| Formula | Space group | Functional | Voigt–Reuss–Hill shear modulus [GPa] | VRH Young's modulus [GPa] | Elastic stiffness coefficient c11 [GPa] | Elastic stiffness coefficient c12 [GPa] | Elastic stiffness coefficient c13 [GPa] | Elastic stiffness coefficient c33 [GPa] |
|---|---|---|---|---|---|---|---|---|
| ordered GaP₀.₅As₀.₃₇₅Sb₀.₁₂₅ | P3m1, No. 156 | GFN1-xTB (tight binding) | 26.63 | 69.98 | 97.46 | 56.36 | 31.23 | 132.6 |